Computed values

Be2Hg2SSe3 in No. 6 | DFT-r2SCAN | calculated density 6.559 g/cm³ | mean NN distance 2.293 angstrom | unit-cell edge length a 6.486 angstrom | b-axis length 3.866 angstrom | unit cell dimension c 6.948 angstrom | cell angle beta (conventional cell) 90.69 °